monoclinic NaNiO₂ (110) in P2₁/c, film 11.7 angstroms in thickness
functional: r²SCAN
largest spin moment on one atom: 1.438 μB

tetragonal La₃CoBi (100) in I4/mcm, film 11.2 angstroms in thickness
functional: r²SCAN
mean distance to the nearest neighbour: 2.712 Å
distance between the film's outermost nuclei: 10.42 Å
shortest distance between two atoms: 2.276 Å

orthorhombic Ti₂AgAl₃ in Cmmm
functional: PET-OMat-S (machine-learned potential)
volume: 16.3 Å³/atom

hexagonal NbMoCN in P-6m2, antimony substitutional on molybdenum, 1 of 8 replaced
functional: r2SCAN-L
remark: doubtful: it includes the strain energy of another functional's geometry
substitution energy: 5.18 eV

CoNi3 in P-6m2
functional: PBEsol
lattice constant a: 2.450 Å
lattice constant c: 8.001 Å
density: 9.381 g/cm³
mean distance to the nearest neighbour: 2.437 Å
shortest distance between two atoms: 2.433 Å

Nb3MoCN2 in Immm, (100) surface, 6.5 Å film
functional: PBEsol
density of states within about 0.2 eV of the Fermi level: 0.538 states/eV per atom

Mg₂SeI₂, tellurium substitutional on selenium in a sheet, 1 of 9 replaced
functional: HISS
ionization energy: 7.09 eV

orthorhombic KCdCl₃ in Imma, sulfur substitutional on chlorine (4-fold site), 1 of 18 replaced
functional: LDA
remark: doubtful: it includes the strain energy of another functional's geometry
substitution energy: 2.95 eV